First-principles data

We ran r²SCAN on the recoil ejection of HfCl from the surface of hydroxylated monoclinic HfO2(001), with 7.6 bridging OH per nm², then modified (OH replaced by Cl: 0.9 per nm²) (collective kick of the HfCl unit (shared ligands in) along the surface normal, outward, 5 Hf–O and 1 Cl–Hf bonds to the surface, Hf at −1.80 Å relative to the highest atom, 1.06 nm² cell, 0 K) and found that its mean length of its Hf-O bonds to the surface before the kick is 2.07 Å, its bond length d_Cl–Hf to the substrate before the impulse is 2.75 Å, its intragroup Hf-Cl bond length before the kick is 2.54 Å, its net Bader (AIM) charge on the group in the pre-recoil state is 1.87 e, its Bader charge on the kicked Hf atom before the kick is 2.55 e and its average Bader charge on the bonded Hf neighbours prior to recoil is 2.61 e.